Calculated properties

Calculations on the (130) surface of SrSc2O4 (Cmcm, no. 63) (top layer SrO, then 2 O) with DFT-r2SCAN yield an occupied surface-state energy referenced to the valence band top of 0.12 eV and a tensile surface stress τ averaged over in-plane directions of 2.1 N/m. With DFT-r2SCAN, we obtain for the (100) surface of SrCuTeF (P4/nmm, no. 129) (top layer SrCuTeF, then SrCuTeF) an occupied surface-state energy referenced to the valence band top of 0.19 eV, a depth of empty surface states below the conduction band minimum of 0.20 eV and a tensile surface stress τ averaged over in-plane directions of 0.1 N/m. Calculations on the (31-2) surface of ordered Sr0.2Ca0.8O (C2/m, no. 12) (top layer SrCa4O5, then SrCa4O5) with DFT-r2SCAN yield an occupied surface-state energy referenced to the valence band top of 0.14 eV, a depth of empty surface states below the conduction band minimum of 0.60 eV and a tensile surface stress τ averaged over in-plane directions of 2.0 N/m. Calculations on the (101) surface of C5H10ErNO8 (P2_1, no. 4) (top layer O (out of NO2), then 2 O (out of C2H5O2), a half layer of H, C, C2H5 (out of C2H5O2), NO (out of NO2) and 2 O) with r²SCAN+rVV10 (remark: 4f levels left out) yield an occupied surface-state energy referenced to the valence band top of 0.89 eV and a tensile surface stress τ averaged over in-plane directions of 0.1 N/m. With DFT-r2SCAN, we obtain for the (210) surface of BiIrS (P2_13, no. 198) (top layer Ir, then Bi2S2) an occupied surface-state energy referenced to the valence band top of 0.11 eV, a depth of empty surface states below the conduction band minimum of 0.27 eV and a tensile surface stress τ averaged over in-plane directions of 0.5 N/m. Calculations on the (10-10) surface of K6CoSe4 (P6_3mc, no. 186) (top layer K, then 2 K) with r²SCAN+rVV10 yield an occupied surface-state energy referenced to the valence band top of 0.10 eV and a tensile surface stress τ averaged over in-plane directions of 0.0 N/m. Calculations on the (110) surface of Mg(BF4)F (C2/c, no. 15) (top layer a half layer of F, then B, a half layer of F and 2 F) with DFT-r2SCAN yield an occupied surface-state energy referenced to the valence band top of 0.10 eV and a tensile surface stress τ averaged over in-plane directions of 0.4 N/m. Calculations on the (110) surface of rutile-type MgH2 (top layer H, then Mg2H2) with DFT-r2SCAN yield an occupied surface-state energy referenced to the valence band top of 0.62 eV and a tensile surface stress τ averaged over in-plane directions of 0.5 N/m. With r²SCAN+rVV10, we obtain for the (110) surface of Mg4MnTe4Se (I-4, no. 82) (top layer a half layer of Mn, then Te) an occupied surface-state energy referenced to the valence band top of 1.50 eV and a tensile surface stress τ averaged over in-plane directions of 0.1 N/m. Calculations on the (100) surface of BiInO3 (Pnma, no. 62) (top layer 2 O, then BiO) with DFT-r2SCAN yield an occupied surface-state energy referenced to the valence band top of 0.18 eV, a depth of empty surface states below the conduction band minimum of 0.33 eV and a tensile surface stress τ averaged over in-plane directions of 1.9 N/m. With r²SCAN+U, we obtain for the (0001) surface of CaMoF6 (R-3) (ending in half a plane of Ca over 3 F) an occupied surface-state energy referenced to the valence band top of 0.68 eV and a tensile surface stress τ averaged over in-plane directions of -0.2 N/m. Calculations on the (111) surface of MgSc2S4 (Fd-3m) (ending in half a plane of Sc over Mg) with DFT-r2SCAN yield an occupied surface-state energy referenced to the valence band top of 0.45 eV and a tensile surface stress τ averaged over in-plane directions of -0.1 N/m. Calculations on the (111) surface of double perovskite Ba2LuSbO6 (top layer a half layer of Lu, then BaO3) with DFT-r2SCAN yield an occupied surface-state energy referenced to the valence band top of 0.30 eV, a depth of empty surface states below the conduction band minimum of 2.46 eV and a tensile surface stress τ averaged over in-plane directions of -0.2 N/m. With r²SCAN+rVV10, we obtain for the (100) surface of As2S5 (Fdd2, no. 43) (top layer S (out of AsS), then As (out of AsS) and S) an occupied surface-state energy referenced to the valence band top of 0.32 eV, a depth of empty surface states below the conduction band minimum of 0.16 eV and a tensile surface stress τ averaged over in-plane directions of 0.0 N/m. Calculations on the (110) surface of NiGa2O4 (P4_122, no. 91) (top layer a half layer of Ga, then NiGaO4, Ga, NiGaO4, Ga, NiGaO4 and Ga) with r²SCAN+U yield an occupied surface-state energy referenced to the valence band top of 0.45 eV and a tensile surface stress τ averaged over in-plane directions of -0.6 N/m. Calculations on the (10-10) surface of corundum-type Mg4Nb2O9 (top layer Mg2O2, then O) with DFT-r2SCAN yield an occupied surface-state energy referenced to the valence band top of 0.17 eV and a tensile surface stress τ averaged over in-plane directions of -0.7 N/m.